Simulation summary

ZrHfTiGeO8 (Pm) / DFT-PBEsol / volume per atom: 18.3 A^3/atom
TiGe2O6 (C2) / SevenNet-l3i5+D3(BJ) (machine-learned potential) / volume per atom: 15.1 A^3/atom
Co3Re (Imm2) / PET-OMat-S (machine-learned potential) / volume per atom: 11.7 A^3/atom
ordered Hf0.5Zr0.5N (P-6m2) / DFT-PBE / volume per atom: 11.9 A^3/atom
InGaP2 (Cm) / PET-MAD-S 1.6 (machine-learned potential) / volume per atom: 22.8 A^3/atom
ordered Al0.25Ga0.75Sb (P-43m) / DFT-PBE / volume per atom: 29.9 A^3/atom
CoCu (P-3m1) / DFT-PBEsol / volume per atom: 10.9 A^3/atom
CsK3Ag4Ti2Te8 (Amm2) / PET-OMat-S+D3(BJ) (machine-learned potential) / volume per atom: 32.1 A^3/atom
YSc4AlN6 (C2/m) / DFT-PBE / volume per atom: 11.7 A^3/atom
Cd4Te3Se (P63mc) / bond-order (force field) / volume per atom: 32.3 A^3/atom
TaSiC2 (R3m) / DFT-PBEsol / volume per atom: 12.2 A^3/atom
ordered Ge2Sn0.5Si0.5N4 (Pm) / DFT-PBEsol / volume per atom: 12.7 A^3/atom
Hg6SeTe5 (Cm) / PET-OMAD-S (machine-learned potential) / volume per atom: 33.6 A^3/atom
C11b FeAl2 / DFT-PBE / volume per atom: 12.8 A^3/atom
Ba2Ag2CS (P-6m2) / PET-OMAD-S (machine-learned potential) / volume per atom: 23.0 A^3/atom
ordered TiNiGe0.5Si0.5 (Pmn2_1) / DFT-PBEsol / volume per atom: 13.2 A^3/atom